Computed values

O on C's site with added H near the interface of nitrided SiO2 on the polar faces of 4H-SiC, 6.8 Å into the 4H-SiC from interface 1, the Si face, (0001), of 4H-SiC against nitrided SiO2 by TASK (remark: one site in one model; one charge is only metastable; the passivant doesn't stay bonded at the defect; the same calculation in HSE06 missed its lab check) → transition level above valence band of 4H-SiC (+2/+1) -1.28 eV